Calculations on a sheet of Sn$_{3}$GeS$_{4}$Se$_{4}$ with HSE06 yield an electron affinity χ of 5.23 eV.
With r²SCAN, we obtain for Mn$_{2}$Ge(10$\bar{1}$0) (space group P$\bar{6}$2m, hexagonal) (11.1 Å thick film) a net magnetization of 2.29 μB per atom.